First-principles data

DFT-PBEsol gives ThRuSi$_{2}$ (Cmcm, orthorhombic) a net magnetic moment of 0.00 μB per atom. r2SCAN+rVV10 gives Na$_{2}$ThCl$_{6}$ (P-31m, trigonal) a net magnetic moment of 0.00 μB per atom. DFT (r2SCAN) gives YbPdTl (P-62m, hexagonal) a net magnetic moment of 0.00 μB per atom. DFT (r2SCAN) gives potassium difluorophosphate (Pnma, orthorhombic) a net magnetic moment of 0.00 μB per atom. DFT (r2SCAN) gives MgNiH$_{3}$ (Pm-3m, cubic) a net magnetic moment of 0.00 μB per atom. DFT (r2SCAN) gives SrPdSi$_{3}$ (I4mm, tetragonal) a net magnetic moment of 0.00 μB per atom. r2SCAN+D4 predicts that Zr$_{2}$Te$_{5}$ (Pmm2, orthorhombic) has a net magnetic moment of 0.00 μB per atom. DFT (r2SCAN) gives cobaltic oxide (R-3c, rhombohedral) a net magnetic moment of 0.00 μB per atom. DFT (r2SCAN) gives Li2BaAgCuSe3 (Cmcm) a net magnetic moment of 0.00 μB per atom. r2SCAN+rVV10 gives Zr$_{3}$P$_{2}$Te$_{2}$ (R-3m, rhombohedral) a net magnetic moment of 0.00 μB per atom. DFT (r2SCAN) predicts that PbUO$_{2}$F$_{4}$ (C2/m, monoclinic) has a net magnetic moment of 0.00 μB per atom. r2SCAN+rVV10 gives SrCoGe (P4/nmm, tetragonal) a net magnetic moment of 0.00 μB per atom. DFT (LDA) predicts that CuTh2Te6 (Pm) has a net magnetic moment of 0.00 μB per atom. r2SCAN+rVV10 gives Na$_{3}$AlP$_{2}$ (Ibam, orthorhombic) a net magnetic moment of 0.00 μB per atom. r2SCAN+D4 gives Cu$_{2}$ZnBr$_{2}$Cl$_{2}$ (Fmm2, orthorhombic) a net magnetic moment of 0.00 μB per atom. hybrid DFT (HSE06) predicts that CdO (P63/mmc) has a net magnetic moment of 0.00 μB per atom. r2SCAN+rVV10 predicts that thallium(I) chloride (Cmmm, orthorhombic) has a net magnetic moment of 0.00 μB per atom. hybrid DFT (HSE06) predicts that zirconium nitride fluoride (P2$_{1}$/c, monoclinic) has a net magnetic moment of 0.00 μB per atom. DFT (r2SCAN) predicts that ThBeSn (I4$_{1}$md, tetragonal) has a net magnetic moment of 0.00 μB per atom. DFT (r2SCAN) predicts that Li4FeO5 (I4/m) has a net magnetic moment of 0.44 μB per atom. r2SCAN+rVV10 predicts that Ba$_{2}$N$_{3}$ (P-1, triclinic) has a net magnetic moment of 0.03 μB per atom. DFT (r2SCAN) predicts that ordered Mg$_{0.2}$Zn$_{0.8}$Ag (P2$_{1}$, monoclinic) has a net magnetic moment of 0.00 μB per atom. r2SCAN+rVV10 predicts that CaCu (P6$_{3}$/mmc, hexagonal) has a net magnetic moment of 0.00 μB per atom. r2SCAN+rVV10 predicts that Cs2Pb3Te3Cl2 (I4/mmm) has a net magnetic moment of 0.00 μB per atom. r2SCAN+rVV10 gives Cs$_{2}$ZrSnTe$_{4}$ (P2/m, monoclinic) a net magnetic moment of 0.00 μB per atom. r2SCAN+rVV10 gives Cs2Pd2WS4 (C222) a net magnetic moment of 0.00 μB per atom. DFT (r2SCAN) gives aluminium vanadate (Imma, orthorhombic) a net magnetic moment of 0.00 μB per atom. DFT (r2SCAN) gives Lu$_{2}$BiThO$_{4}$ (P4/mmm, tetragonal) a net magnetic moment of 0.00 μB per atom. DFT (r2SCAN) predicts that MgZnTi$_{2}$O$_{6}$ (R3, rhombohedral) has a net magnetic moment of 0.00 μB per atom. DFT (r2SCAN) gives Ba2NH (R-3m) a net magnetic moment of 0.00 μB per atom. DFT (r2SCAN) gives PaWBeB (P2$_{1}$2$_{1}$2$_{1}$, orthorhombic) a net magnetic moment of 0.00 μB per atom. DFT (r2SCAN) gives RhSn$_{2}$ (Cmce, orthorhombic) a net magnetic moment of 0.00 μB per atom.